Calculated properties

formula  system  theory  a$_{iso}$(¹⁴N) [MHz]  ¹⁴N dipolar HFCC A$_{dip}$ (A∥ = A$_{iso}$ + 2A_dip) [MHz]  ¹⁴N nuclear quadrupole coupling constant [MHz]  quadrupole asymmetry parameter  spin-up minus spin-down electron count in the atom's Voronoi cell [electrons]  net s-electron spin within the atom's projector augmented-wave sphere [electrons]
AlN  Li–Hf defect pair (Li$_{\mathrm{Al}}$–Hf$_{\mathrm{Al}}$), charge 0, spin 1/2, about C1 symmetry, nucleus: N with 4 Al at 1.88 to 1.90 Å, 2.89 Å from the atom with the most spin  HSE06  3.64  2.75  0.13  0.63  0.047  0.002